Relaxed structures from a DFT study of atomic Cl adsorbed on Ni/Si-terminated NiSi(111) precovered with 1.3 iPr-amd per nm²

They can include metastable forms and reference structures, such as a clean host or a free molecule. Learned potentials proposed many of the starting structures, and made any amorphous part.

A slab (C16ClH34N4Ni56Si64), relaxed in rev-vdW-DF2 with the first 68 atoms held:
175
Lattice="12.7812 0 0 -2.3901 12.0786 0 0 0 27.5" pbc="T T F"
Si 12.391 1.375 6
Si 5.402 4.395 6
Si 11.195 7.415 6
Si 4.207 10.434 6
Ni 7.761 0.351 6.214
Ni 0.773 3.371 6.214
Ni 6.566 6.391 6.214
Ni -0.422 9.41 6.214
Si 2.795 2.331 6.349
Si 8.588 5.351 6.349
Si 1.6 8.37 6.349
Si 7.393 11.39 6.349
Si 8.068 2.721 6.425
Si 1.08 5.741 6.425
Si 6.873 8.76 6.425
Si -0.115 11.78 6.425
Ni 10.09 1.681 6.56
Ni 3.102 4.701 6.56
Ni 8.895 7.721 6.56
Ni 1.907 10.74 6.56
Si 5.46 0.657 6.774
Si 11.253 3.677 6.774
Si 4.265 6.697 6.774
Si 10.058 9.716 6.774
Ni 4.741 2.824 7.511
Ni 10.534 5.844 7.511
Ni 3.546 8.863 7.511
Ni 9.339 11.883 7.511
Ni 1.213 1.257 7.78
Ni 7.007 4.277 7.78
Ni 0.018 7.296 7.78
Ni 5.811 10.316 7.78
Si 7.483 0.404 8.517
Si 0.494 3.424 8.517
Si 6.288 6.443 8.517
Si -0.701 9.463 8.517
Ni 8.646 2.4 8.731
Ni 1.658 5.42 8.731
Ni 7.451 8.439 8.731
Ni 0.463 11.459 8.731
Si 10.668 1.36 8.866
Si 3.16 1.75 8.942
Si 3.68 4.379 8.866
Si 8.953 4.77 8.942
Si 9.473 7.399 8.866
Si 1.965 7.789 8.942
Si 2.485 10.419 8.866
Si 7.758 10.809 8.942
Ni 5.182 0.71 9.077
Ni 10.975 3.73 9.077
Ni 3.987 6.749 9.077
Ni 9.78 9.769 9.077
Si 6.345 2.706 9.291
Si -0.643 5.725 9.291
Si 5.15 8.745 9.291
Si -1.838 11.765 9.291
Ni -0.167 1.853 10.028
Ni 5.627 4.873 10.028
Ni -1.362 7.892 10.028
Ni 4.432 10.912 10.028
Ni 9.087 0.286 10.296
Ni 2.099 3.305 10.296
Ni 7.892 6.325 10.296
Ni 0.903 9.345 10.296
Si 8.368 2.453 11.033
Si 1.38 5.472 11.033
Si 7.173 8.492 11.033
Si 0.185 11.512 11.033
Ni 9.516 4.455 11.238
Ni 2.538 7.483 11.248
Ni 8.327 10.478 11.217
Ni 3.699 1.443 11.267
Si 5.728 0.365 11.412
Si 11.55 3.396 11.409
Si 4.025 3.82 11.443
Si 4.578 6.43 11.406
Si 10.357 9.425 11.414
Si 11.011 0.781 11.474
Ni 6.022 2.727 11.53
Si 9.828 6.828 11.465
Si 2.841 9.852 11.463
Ni -2.149 11.787 11.538
Ni -0.936 5.762 11.587
Ni 4.863 8.789 11.578
Si 0.243 7.758 11.756
Si 6.041 10.786 11.79
Si 1.405 1.721 11.893
Si 7.215 4.73 11.856
Ni 7.689 0.881 12.517
Ni 0.702 3.929 12.616
Ni 6.515 6.947 12.598
Ni -0.492 9.972 12.587
Ni 9.924 2.345 12.85
Ni 2.969 5.387 12.832
Ni 8.747 8.409 12.839
Ni 1.756 11.423 12.845
Si 9.276 4.454 13.599
Si 2.19 7.441 13.608
Si 8.016 10.472 13.595
Ni 11.496 0.489 13.692
Si 3.433 1.415 13.659
Ni 4.524 3.498 13.668
Ni 10.315 6.541 13.703
Ni 3.324 9.529 13.678
Si 6.431 2.344 13.821
Ni -0.152 7.681 13.93
Si 5.255 8.41 13.94
Si -1.708 11.495 13.855
Si 11.87 2.857 13.973
Si -0.547 5.407 13.957
Si 4.945 5.85 13.96
Si 10.692 8.911 13.988
Ni 5.652 10.69 13.982
Si 3.707 11.9 14.029
Ni 6.962 4.69 14.146
Ni 1.129 1.747 14.216
Si 1.122 9.643 14.226
Si 9.263 0.539 14.273
Si 2.331 3.715 14.291
Si 8.11 6.702 14.268
H 2.577 5.982 15.647
H 8.17 8.898 15.738
H 7.575 2.645 15.859
N 2.075 4.056 16.055
N 7.388 4.66 16.125
N 7.854 6.915 16.056
N 1.201 1.923 16.236
Cl 0.861 10 16.305
H -1.668 12.016 16.257
H 11.405 1.135 16.537
C 2.385 5.419 16.576
C 8.053 8.271 16.639
C 7.519 3.314 16.741
H 5.384 2.947 16.848
C 1.61 3.026 16.827
H 4.524 5.095 16.813
H 0.246 5.832 16.797
C 7.686 5.766 16.775
H 5.905 8.621 16.784
H 9.684 3.48 16.923
H 10.192 7.944 16.93
C 0.71 0.749 17.005
H 1.305 7.225 17.072
C 1.203 6.143 17.243
C 12.028 0.919 17.418
C 3.683 5.515 17.382
C 9.352 8.444 17.436
C 6.82 8.829 17.358
H 6.916 9.923 17.433
H 8.992 1.954 17.515
C 6.269 2.864 17.498
C 8.837 3.044 17.478
H 9.592 9.517 17.494
H 3.902 6.579 17.571
H 6.38 1.806 17.784
H 2.666 0.328 17.888
H 9.269 12.065 17.873
C 1.602 0.234 18.145
H 11.885 1.732 18.146
C 1.637 3.181 18.327
C 7.876 5.804 18.269
H 1.15 5.994 18.331
H -0.995 11.24 18.279
H 6.083 3.449 18.412
H 3.627 5.003 18.354
H 6.691 8.439 18.379
H 8.861 3.417 18.511
H 8.946 5.769 18.521
H 9.28 8.066 18.466
H 1.632 4.228 18.623
H 2.553 2.722 18.728
H 7.467 6.728 18.686
H 0.779 2.691 18.793
H 7.375 4.962 18.752
H 1.418 0.726 19.109

A slab (C16ClH34N4Ni56Si64), relaxed in rev-vdW-DF2 with the first 68 atoms held:
175
Lattice="12.7812 0 0 -2.3901 12.0786 0 0 0 27.5" pbc="T T F"
Si 12.391 1.375 6
Si 5.402 4.395 6
Si 11.195 7.415 6
Si 4.207 10.434 6
Ni 7.761 0.351 6.214
Ni 0.773 3.371 6.214
Ni 6.566 6.391 6.214
Ni -0.422 9.41 6.214
Si 2.795 2.331 6.349
Si 8.588 5.351 6.349
Si 1.6 8.37 6.349
Si 7.393 11.39 6.349
Si 8.068 2.721 6.425
Si 1.08 5.741 6.425
Si 6.873 8.76 6.425
Si -0.115 11.78 6.425
Ni 10.09 1.681 6.56
Ni 3.102 4.701 6.56
Ni 8.895 7.721 6.56
Ni 1.907 10.74 6.56
Si 5.46 0.657 6.774
Si 11.253 3.677 6.774
Si 4.265 6.697 6.774
Si 10.058 9.716 6.774
Ni 4.741 2.824 7.511
Ni 10.534 5.844 7.511
Ni 3.546 8.863 7.511
Ni 9.339 11.883 7.511
Ni 1.213 1.257 7.78
Ni 7.007 4.277 7.78
Ni 0.018 7.296 7.78
Ni 5.811 10.316 7.78
Si 7.483 0.404 8.517
Si 0.494 3.424 8.517
Si 6.288 6.443 8.517
Si -0.701 9.463 8.517
Ni 8.646 2.4 8.731
Ni 1.658 5.42 8.731
Ni 7.451 8.439 8.731
Ni 0.463 11.459 8.731
Si 10.668 1.36 8.866
Si 3.16 1.75 8.942
Si 3.68 4.379 8.866
Si 8.953 4.77 8.942
Si 9.473 7.399 8.866
Si 1.965 7.789 8.942
Si 2.485 10.419 8.866
Si 7.758 10.809 8.942
Ni 5.182 0.71 9.077
Ni 10.975 3.73 9.077
Ni 3.987 6.749 9.077
Ni 9.78 9.769 9.077
Si 6.345 2.706 9.291
Si -0.643 5.725 9.291
Si 5.15 8.745 9.291
Si -1.838 11.765 9.291
Ni -0.167 1.853 10.028
Ni 5.627 4.873 10.028
Ni -1.362 7.892 10.028
Ni 4.432 10.912 10.028
Ni 9.087 0.286 10.296
Ni 2.099 3.305 10.296
Ni 7.892 6.325 10.296
Ni 0.903 9.345 10.296
Si 8.368 2.453 11.033
Si 1.38 5.472 11.033
Si 7.173 8.492 11.033
Si 0.185 11.512 11.033
Ni 3.733 1.444 11.25
Ni 9.522 4.438 11.216
Ni 8.323 10.494 11.232
Ni 2.506 7.482 11.264
Si 5.774 0.392 11.407
Si 11.553 3.385 11.414
Si 4.533 6.404 11.412
Si 10.354 9.434 11.407
Si 2.831 9.859 11.444
Si 11.024 0.788 11.466
Si 4.036 3.812 11.464
Ni -0.954 5.747 11.538
Si 9.816 6.818 11.474
Ni 4.827 8.767 11.533
Ni 6.058 2.751 11.578
Ni -2.13 11.801 11.59
Si 1.438 1.719 11.759
Si 7.236 4.747 11.79
Si 0.212 7.759 11.889
Si 6.022 10.768 11.855
Ni 6.492 6.92 12.518
Ni 7.714 0.906 12.595
Ni 0.703 3.933 12.588
Ni -0.495 9.967 12.611
Ni 9.943 2.368 12.84
Ni 2.95 5.383 12.845
Ni 8.728 8.381 12.847
Ni 1.777 11.429 12.827
Si 3.381 1.397 13.613
Si 9.213 4.431 13.596
Si 8.087 10.494 13.59
Ni 11.511 0.501 13.704
Ni 4.515 3.486 13.681
Ni 10.304 6.529 13.695
Si 2.242 7.456 13.658
Ni 3.325 9.54 13.673
Si 5.223 8.374 13.828
Ni 1.042 1.637 13.934
Si 6.446 2.365 13.939
Si -0.511 5.457 13.857
Si 11.886 2.87 13.989
Ni 6.847 4.646 13.981
Si 4.901 5.856 14.029
Si 10.674 8.895 13.966
Si -1.743 11.441 13.967
Si 3.76 11.886 13.961
Ni 5.773 10.716 14.144
Si 2.314 3.604 14.23
Ni -0.058 7.79 14.206
Si 9.304 0.657 14.264
Si 8.068 6.575 14.271
Si 1.132 9.765 14.288
H 9.271 2.855 15.743
H 1.569 11.999 15.665
H 6.539 8.669 15.806
N 0.799 10.152 16.031
N 9.044 0.858 16.053
N 6.26 10.668 16.112
N -0.042 8.009 16.218
Cl 2.034 3.974 16.305
H -0.359 5.993 16.278
H 10.219 6.968 16.542
C 9.191 2.218 16.641
C 1.296 11.447 16.58
C 6.488 9.322 16.7
H 1.673 0.201 16.794
H 7.033 2.485 16.796
C 0.233 9.163 16.787
H 8.65 9.589 16.782
H 3.358 10.787 16.768
C 6.541 11.778 16.766
H 11.342 1.97 16.919
H 4.388 8.812 16.902
C -0.45 6.817 17.007
H 2.991 1.306 17.201
C 2.656 0.261 17.284
C 10.489 2.443 17.428
C 7.941 2.712 17.375
C 10.861 6.831 17.427
H 8.055 8.034 17.402
C 7.85 9.115 17.375
C 2.597 11.298 17.373
H 10.691 3.524 17.475
H 7.997 3.807 17.478
C 5.305 8.791 17.51
H 5.371 0.221 17.626
H 1.565 6.539 17.779
H 5.5 7.743 17.785
H 10.6 5.862 17.884
C 0.527 6.436 18.13
H 10.62 7.622 18.151
C -0.142 9.489 18.21
H -0.945 10.239 18.187
H 2.467 10.74 18.313
C 6.774 11.808 18.254
H 2.545 0.037 18.354
H 7.829 2.291 18.385
H 0.369 5.378 18.385
H 5.12 9.36 18.433
H 7.903 9.488 18.406
H 10.438 2.07 18.46
H 7.851 11.834 18.474
H 8.715 0.624 18.694
H -0.517 8.62 18.745
H 6.337 10.934 18.74
H 0.696 9.915 18.775
H 0.411 7.016 19.054

A slab (C16ClH34N4Ni56Si64), relaxed in rev-vdW-DF2 with the first 68 atoms held:
175
Lattice="12.7812 0 0 -2.3901 12.0786 0 0 0 27.5" pbc="T T F"
Si 12.391 1.375 6
Si 5.402 4.395 6
Si 11.195 7.415 6
Si 4.207 10.434 6
Ni 7.761 0.351 6.214
Ni 0.773 3.371 6.214
Ni 6.566 6.391 6.214
Ni -0.422 9.41 6.214
Si 2.795 2.331 6.349
Si 8.588 5.351 6.349
Si 1.6 8.37 6.349
Si 7.393 11.39 6.349
Si 8.068 2.721 6.425
Si 1.08 5.741 6.425
Si 6.873 8.76 6.425
Si -0.115 11.78 6.425
Ni 10.09 1.681 6.56
Ni 3.102 4.701 6.56
Ni 8.895 7.721 6.56
Ni 1.907 10.74 6.56
Si 5.46 0.657 6.774
Si 11.253 3.677 6.774
Si 4.265 6.697 6.774
Si 10.058 9.716 6.774
Ni 4.741 2.824 7.511
Ni 10.534 5.844 7.511
Ni 3.546 8.863 7.511
Ni 9.339 11.883 7.511
Ni 1.213 1.257 7.78
Ni 7.007 4.277 7.78
Ni 0.018 7.296 7.78
Ni 5.811 10.316 7.78
Si 7.483 0.404 8.517
Si 0.494 3.424 8.517
Si 6.288 6.443 8.517
Si -0.701 9.463 8.517
Ni 8.646 2.4 8.731
Ni 1.658 5.42 8.731
Ni 7.451 8.439 8.731
Ni 0.463 11.459 8.731
Si 10.668 1.36 8.866
Si 3.16 1.75 8.942
Si 3.68 4.379 8.866
Si 8.953 4.77 8.942
Si 9.473 7.399 8.866
Si 1.965 7.789 8.942
Si 2.485 10.419 8.866
Si 7.758 10.809 8.942
Ni 5.182 0.71 9.077
Ni 10.975 3.73 9.077
Ni 3.987 6.749 9.077
Ni 9.78 9.769 9.077
Si 6.345 2.706 9.291
Si -0.643 5.725 9.291
Si 5.15 8.745 9.291
Si -1.838 11.765 9.291
Ni -0.167 1.853 10.028
Ni 5.627 4.873 10.028
Ni -1.362 7.892 10.028
Ni 4.432 10.912 10.028
Ni 9.087 0.286 10.296
Ni 2.099 3.305 10.296
Ni 7.892 6.325 10.296
Ni 0.903 9.345 10.296
Si 8.368 2.453 11.033
Si 1.38 5.472 11.033
Si 7.173 8.492 11.033
Si 0.185 11.512 11.033
Ni 9.529 4.437 11.232
Ni 2.523 7.482 11.245
Ni 8.313 10.511 11.228
Ni 3.71 1.435 11.253
Si 5.743 0.37 11.422
Si 11.038 0.779 11.444
Si 11.552 3.384 11.419
Si 4.547 6.414 11.392
Si 10.306 9.41 11.436
Si 4.035 3.8 11.454
Si 9.802 6.83 11.509
Si 2.84 9.851 11.451
Ni -2.141 11.765 11.536
Ni 6.054 2.734 11.579
Ni -0.944 5.755 11.58
Ni 4.852 8.78 11.578
Si 0.23 7.75 11.749
Si 6.038 10.758 11.717
Si 7.246 4.731 11.784
Si 1.412 1.712 11.893
Ni 6.503 6.903 12.492
Ni 7.68 0.87 12.601
Ni 0.702 3.917 12.619
Ni -0.517 9.948 12.59
Ni 2.96 5.382 12.816
Ni 1.74 11.394 12.831
Ni 9.944 2.303 12.853
Ni 8.689 8.423 12.918
Ni 11.55 0.431 13.64
Si 3.47 1.41 13.636
Si 9.212 4.357 13.63
Si 2.152 7.396 13.61
Ni 4.523 3.499 13.687
Ni 10.283 6.483 13.719
Ni 3.298 9.468 13.661
Ni 5.59 10.569 13.847
Si -1.656 11.506 13.844
Si 6.415 2.328 13.926
Ni -0.183 7.639 13.918
Si 5.22 8.309 13.926
Si 11.895 2.783 13.966
Ni 6.856 4.595 13.98
Si -0.573 5.366 13.954
Si 4.95 5.845 13.965
Si 10.668 8.861 13.986
Si 3.676 11.838 14.004
Si 8.054 10.362 14.142
Si 9.336 0.413 14.155
Ni 1.189 1.75 14.226
Si 8.066 6.512 14.219
Si 1.108 9.598 14.207
Si 2.339 3.743 14.281
H 8.19 2.131 15.692
H 2.936 5.93 15.667
H 8.359 8.409 15.842
N 9.206 0.389 15.984
N 2.13 4.105 16.046
N 7.846 10.366 16.04
N 1.418 1.92 16.241
Cl 0.859 9.918 16.294
H -1.139 11.964 16.288
H 11.808 0.744 16.641
C 8.549 1.589 16.587
H 10.375 2.779 16.606
C 2.623 5.404 16.584
H 0.608 6.245 16.645
C 8.164 9.07 16.706
C 7.264 11.394 16.678
C 1.739 3.055 16.825
H 6.05 8.573 16.893
H 10.281 9.542 16.933
H 6.705 0.486 16.976
C 1.145 0.696 17.031
H 4.61 4.6 16.978
H 1.894 7.354 17.145
C 1.552 6.31 17.206
C 9.514 2.567 17.259
C 7.292 1.305 17.417
H 6.661 2.208 17.403
H 8.981 3.516 17.431
C 3.889 5.29 17.442
C 6.991 8.409 17.441
C 12.48 0.651 17.506
H 4.365 6.281 17.499
H 7.17 7.322 17.47
C 9.471 9.066 17.505
H 9.766 8.021 17.689
H 3.186 0.542 17.799
H 9.897 11.771 18.005
C 2.156 0.346 18.133
H 12.24 1.459 18.213
H 9.89 2.213 18.23
C 7.069 11.361 18.168
C 1.691 3.252 18.32
H 1.35 6.1 18.267
H -0.313 11.347 18.334
H 6.058 11.002 18.41
H 7.509 1.067 18.467
H 3.685 4.961 18.47
H 6.865 8.755 18.476
H 9.389 9.563 18.483
H 9.573 0.283 18.594
H 1.465 4.291 18.56
H 7.793 10.702 18.65
H 0.922 2.625 18.774
H 2.657 2.999 18.78
H 1.981 0.867 19.082

A slab (C16ClH34N4Ni56Si64), relaxed in rev-vdW-DF2 with the first 68 atoms held:
175
Lattice="12.7812 0 0 -2.3901 12.0786 0 0 0 27.5" pbc="T T F"
Si 12.391 1.375 6
Si 5.402 4.395 6
Si 11.195 7.415 6
Si 4.207 10.434 6
Ni 7.761 0.351 6.214
Ni 0.773 3.371 6.214
Ni 6.566 6.391 6.214
Ni -0.422 9.41 6.214
Si 2.795 2.331 6.349
Si 8.588 5.351 6.349
Si 1.6 8.37 6.349
Si 7.393 11.39 6.349
Si 8.068 2.721 6.425
Si 1.08 5.741 6.425
Si 6.873 8.76 6.425
Si -0.115 11.78 6.425
Ni 10.09 1.681 6.56
Ni 3.102 4.701 6.56
Ni 8.895 7.721 6.56
Ni 1.907 10.74 6.56
Si 5.46 0.657 6.774
Si 11.253 3.677 6.774
Si 4.265 6.697 6.774
Si 10.058 9.716 6.774
Ni 4.741 2.824 7.511
Ni 10.534 5.844 7.511
Ni 3.546 8.863 7.511
Ni 9.339 11.883 7.511
Ni 1.213 1.257 7.78
Ni 7.007 4.277 7.78
Ni 0.018 7.296 7.78
Ni 5.811 10.316 7.78
Si 7.483 0.404 8.517
Si 0.494 3.424 8.517
Si 6.288 6.443 8.517
Si -0.701 9.463 8.517
Ni 8.646 2.4 8.731
Ni 1.658 5.42 8.731
Ni 7.451 8.439 8.731
Ni 0.463 11.459 8.731
Si 10.668 1.36 8.866
Si 3.16 1.75 8.942
Si 3.68 4.379 8.866
Si 8.953 4.77 8.942
Si 9.473 7.399 8.866
Si 1.965 7.789 8.942
Si 2.485 10.419 8.866
Si 7.758 10.809 8.942
Ni 5.182 0.71 9.077
Ni 10.975 3.73 9.077
Ni 3.987 6.749 9.077
Ni 9.78 9.769 9.077
Si 6.345 2.706 9.291
Si -0.643 5.725 9.291
Si 5.15 8.745 9.291
Si -1.838 11.765 9.291
Ni -0.167 1.853 10.028
Ni 5.627 4.873 10.028
Ni -1.362 7.892 10.028
Ni 4.432 10.912 10.028
Ni 9.087 0.286 10.296
Ni 2.099 3.305 10.296
Ni 7.892 6.325 10.296
Ni 0.903 9.345 10.296
Si 8.368 2.453 11.033
Si 1.38 5.472 11.033
Si 7.173 8.492 11.033
Si 0.185 11.512 11.033
Ni 9.53 4.437 11.205
Ni 3.715 1.439 11.258
Ni 2.527 7.485 11.255
Ni 8.306 10.5 11.262
Si 5.758 0.389 11.409
Si 11.021 0.795 11.441
Si 11.569 3.407 11.394
Si 4.55 6.406 11.404
Si 10.333 9.413 11.43
Si 2.838 9.863 11.431
Si 4.03 3.807 11.468
Si 9.815 6.813 11.504
Ni 4.836 8.768 11.528
Ni -2.152 11.778 11.543
Ni 6.052 2.749 11.583
Ni -0.936 5.766 11.58
Si 7.241 4.745 11.784
Si 0.236 7.758 11.761
Si 1.416 1.715 11.877
Si 6.009 10.779 11.876
Ni 6.512 6.927 12.512
Ni 7.686 0.911 12.614
Ni 0.713 3.93 12.606
Ni -0.502 9.958 12.589
Ni 9.945 2.368 12.823
Ni 2.958 5.39 12.838
Ni 1.758 11.411 12.83
Ni 8.726 8.388 12.87
Si 3.458 1.421 13.639
Si 9.219 4.438 13.571
Si 2.182 7.423 13.628
Ni 3.335 9.51 13.629
Si 8.052 10.487 13.64
Ni 11.51 0.489 13.666
Ni 4.515 3.519 13.706
Ni 10.298 6.528 13.738
Si 5.299 8.427 13.817
Si 6.428 2.379 13.946
Si 11.897 2.846 13.932
Ni -0.165 7.671 13.935
Si -1.711 11.475 13.857
Ni 6.856 4.654 13.974
Si -0.557 5.397 13.955
Si 4.936 5.89 13.982
Si 10.671 8.898 14.03
Si 3.693 11.883 13.978
Ni 1.15 1.723 14.186
Si 1.135 9.619 14.213
Ni 5.74 10.772 14.178
Si 9.305 0.693 14.277
Si 2.319 3.713 14.289
Si 8.073 6.574 14.287
H 8.812 2.98 15.605
H 2.858 5.864 15.74
N 8.995 0.999 16.037
N 1.974 4.056 16.038
N 1.246 1.868 16.193
H 5.114 9.003 16.158
N 5.875 10.893 16.195
H -1.034 11.914 16.229
Cl 0.938 9.942 16.307
H 7.543 8.794 16.43
C 8.924 2.403 16.539
H 11.747 0.389 16.565
H 11.084 2.714 16.6
C 2.534 5.303 16.633
C 1.461 3.027 16.78
H 0.57 6.246 16.825
C 6.271 11.99 16.801
H 6.786 2.193 16.937
H 4.505 4.411 16.88
C 5.601 9.63 16.924
C 1.091 0.609 16.971
C 10.192 2.949 17.201
H 7.465 3.791 17.302
H 10.108 4.046 17.259
C 1.54 6.229 17.345
H 1.936 7.256 17.315
C 6.884 8.888 17.308
C 12.445 0.277 17.409
C 7.664 2.709 17.357
C 3.804 5.04 17.45
H 3.132 0.694 17.718
H 4.305 5.999 17.659
H 6.636 7.871 17.651
H 3.724 10.371 17.75
H 10.021 11.302 17.735
C 4.559 9.719 18.048
C 2.127 0.44 18.089
H 7.451 9.386 18.108
H 12.092 0.902 18.242
H 10.35 2.572 18.223
C 1.043 3.304 18.202
H 0.327 4.136 18.184
H 4.144 8.711 18.211
C 8.806 0.02 18.299
H 7.765 2.439 18.417
H 3.598 4.556 18.416
H 1.385 5.967 18.4
H -0.248 11.462 18.393
H 9.464 0.85 18.566
H 0.537 2.444 18.64
H 6.847 11.18 18.708
H 7.831 0.178 18.781
H 1.879 3.595 18.85
H 1.921 1.038 18.986
H 4.963 10.065 19.008

A slab (C16H34N4Ni56Si64), relaxed in rev-vdW-DF2 with the first 68 atoms held:
174
Lattice="12.7812 0 0 -2.3901 12.0786 0 0 0 27.5" pbc="T T F"
Si 12.391 1.375 6
Si 5.402 4.395 6
Si 11.195 7.415 6
Si 4.207 10.434 6
Ni 7.761 0.351 6.214
Ni 0.773 3.371 6.214
Ni 6.566 6.391 6.214
Ni -0.422 9.41 6.214
Si 2.795 2.331 6.349
Si 8.588 5.351 6.349
Si 1.6 8.37 6.349
Si 7.393 11.39 6.349
Si 8.068 2.721 6.425
Si 1.08 5.741 6.425
Si 6.873 8.76 6.425
Si -0.115 11.78 6.425
Ni 10.09 1.681 6.56
Ni 3.102 4.701 6.56
Ni 8.895 7.721 6.56
Ni 1.907 10.74 6.56
Si 5.46 0.657 6.774
Si 11.253 3.677 6.774
Si 4.265 6.697 6.774
Si 10.058 9.716 6.774
Ni 4.741 2.824 7.511
Ni 10.534 5.844 7.511
Ni 3.546 8.863 7.511
Ni 9.339 11.883 7.511
Ni 1.213 1.257 7.78
Ni 7.007 4.277 7.78
Ni 0.018 7.296 7.78
Ni 5.811 10.316 7.78
Si 7.483 0.404 8.517
Si 0.494 3.424 8.517
Si 6.288 6.443 8.517
Si -0.701 9.463 8.517
Ni 8.646 2.4 8.731
Ni 1.658 5.42 8.731
Ni 7.451 8.439 8.731
Ni 0.463 11.459 8.731
Si 10.668 1.36 8.866
Si 3.16 1.75 8.942
Si 3.68 4.379 8.866
Si 8.953 4.77 8.942
Si 9.473 7.399 8.866
Si 1.965 7.789 8.942
Si 2.485 10.419 8.866
Si 7.758 10.809 8.942
Ni 5.182 0.71 9.077
Ni 10.975 3.73 9.077
Ni 3.987 6.749 9.077
Ni 9.78 9.769 9.077
Si 6.345 2.706 9.291
Si -0.643 5.725 9.291
Si 5.15 8.745 9.291
Si -1.838 11.765 9.291
Ni -0.167 1.853 10.028
Ni 5.627 4.873 10.028
Ni -1.362 7.892 10.028
Ni 4.432 10.912 10.028
Ni 9.087 0.286 10.296
Ni 2.099 3.305 10.296
Ni 7.892 6.325 10.296
Ni 0.903 9.345 10.296
Si 8.368 2.453 11.033
Si 1.38 5.472 11.033
Si 7.173 8.492 11.033
Si 0.185 11.512 11.033
Ni 9.517 4.457 11.236
Ni 2.54 7.458 11.213
Ni 8.322 10.478 11.214
Ni 3.702 1.441 11.258
Si 5.722 0.353 11.417
Si 11.549 3.399 11.412
Si 4.027 3.82 11.44
Si 4.583 6.431 11.402
Si 10.348 9.426 11.403
Si 11.005 0.785 11.476
Ni 6.022 2.724 11.53
Si 9.827 6.827 11.469
Si 2.824 9.832 11.508
Ni -2.158 11.792 11.528
Ni -0.932 5.767 11.588
Ni 4.858 8.791 11.576
Si 0.248 7.77 11.794
Si 6.037 10.786 11.794
Si 1.405 1.723 11.878
Si 7.214 4.732 11.857
Ni 7.687 0.883 12.518
Ni -0.484 9.959 12.527
Ni 0.696 3.937 12.618
Ni 6.511 6.956 12.605
Ni 2.972 5.394 12.829
Ni 8.754 8.417 12.843
Ni 9.927 2.349 12.852
Ni 1.743 11.416 12.874
Si 3.445 1.431 13.64
Si 9.286 4.466 13.596
Si 2.226 7.463 13.582
Si 8.015 10.479 13.595
Ni 11.505 0.494 13.696
Ni 4.532 3.511 13.662
Ni 10.322 6.557 13.707
Ni 3.316 9.556 13.738
Si 6.436 2.355 13.82
Si -1.711 11.467 13.822
Si 5.247 8.429 13.941
Si 11.871 2.862 13.994
Si -0.537 5.421 13.963
Si 4.941 5.861 13.96
Ni -0.129 7.695 13.991
Si 10.717 8.925 13.993
Ni 5.655 10.707 13.99
Si 3.71 11.921 14.036
Ni 6.965 4.699 14.145
Ni 1.133 1.736 14.181
Si 9.275 0.549 14.276
Si 2.333 3.708 14.27
Si 8.113 6.71 14.265
Si 1.092 9.617 14.295
H 2.476 5.954 15.678
H 8.126 8.908 15.737
H 7.605 2.648 15.848
N 2.13 3.985 16.049
N 7.41 4.661 16.122
N 7.857 6.918 16.054
H -1.74 11.981 16.119
N 1.296 1.838 16.194
C 2.369 5.351 16.596
C 8.026 8.277 16.637
C 7.557 3.316 16.732
C 1.773 2.901 16.805
H 4.528 5.12 16.783
H 0.225 5.694 16.804
C 7.706 5.768 16.773
H 5.872 8.578 16.782
C 0.92 0.605 16.927
H 5.426 2.946 16.858
H 9.723 3.49 16.889
H 10.171 7.997 16.924
H 11.609 1.14 17.05
H 0.574 11.961 17.017
C 1.16 5.948 17.327
H 1.249 7.045 17.321
C 3.686 5.534 17.358
C 9.322 8.48 17.432
C 6.781 8.802 17.36
H 6.853 9.898 17.444
H 9.046 1.96 17.485
C 6.316 2.861 17.502
C 8.885 3.049 17.453
H 3.869 6.613 17.488
H 9.536 9.559 17.487
C 12.401 0.771 17.721
C -0.321 11.982 17.66
H 6.431 1.802 17.783
H -0.609 10.937 17.854
H 9.695 11.87 18.112
C 2.049 2.947 18.287
C 7.918 5.803 18.264
H 6.139 3.444 18.418
H 3.68 5.071 18.355
H 1.075 5.63 18.377
H 6.66 8.399 18.377
H 3.114 2.715 18.453
H 8.92 3.42 18.487
H 8.993 5.781 18.499
H 9.261 8.102 18.462
H 2.341 0.358 18.621
H 12.478 1.463 18.571
H 1.857 3.938 18.702
H 7.503 6.719 18.691
H 1.453 2.223 18.842
H 7.437 4.952 18.752
